a-Ga-Zn-O (cation ratio Ga:Zn = 1:5), O atom (bonded to 3 Zn; to 4 Zn without the defect; 3.25 Å from the defect) at interstitial H (charge +1; as a hydroxyl; nearest metals Zn at 2.4 Å, Zn at 2.5 Å, Zn at 2.6 Å, Zn at 2.6 Å and Ga at 2.8 Å) by LAK on r²SCAN geometries (remark: such values missed their lab check; a learned potential made the glass) → ¹⁷O quadrupolar coupling constant C_Q 3.03 MHz
GaN(10-10) with all top-layer Ga and N atoms singly terminated by NH2 and H, respectively, etch step *Ga + *NH + HF(g) + HF(g) → *Ga-F + *NH-H + HF(g) (HF splitting its H-F bond over Ga and NH, with a second HF as the proton's relay), 0.99 nm² cell by r²SCAN+rVV10 (remark: other bonds change too; the saddle covers only a later part of the step; the saddle may be that of another motion; so low a frequency is only rough) → transition-state imaginary frequency ν‡ (lower limit) 43 1/cm